At the HSEsol level, chromium substituting for niobium in TaNbMo6 (P4/mmm, tetragonal) (1 in 4) shows a N(E) within ~0.4 eV of EF of 0.397 states/eV per atom.
According to HSE06, zirconium substituting for vanadium (next to 8 Ni and 4 V) in V3Ni5 (Pbam, orthorhombic) (1 in 12) has a N(E) within ~0.4 eV of EF of 0.614 states/eV per atom.
At the r2SCAN level, the neutral gallium vacancy in Mn2ZnGa (P4/mmm, tetragonal) (32-atom cell) shows a N(E) within ~0.4 eV of EF of 0.604 states/eV per atom, a spin polarization near the Fermi level of -41.03 %, a total spin moment per cell of 53.03 μB and a largest single-site spin moment (m_max) of 3.579 μB.
At the rMS-RPBEl level, oxygen substituting for sulfur in In2GeSTe2 (I4mm, tetragonal) (1 in 5) shows a N(E) within ~0.4 eV of EF of 0.317 states/eV per atom.